r2SCAN+SOC predicts that C7Ge4Si (space group #156) has a V/N of 11.3 Å^3/atom.
r2SCAN+rVV10 gives ScMoN3 (space group #40) (+3% isotropic strain within the (100) plane) an E_strain of 12.86 meV atom⁻¹ and a mean in-plane stress (negative in compression) of 4.770 GPa.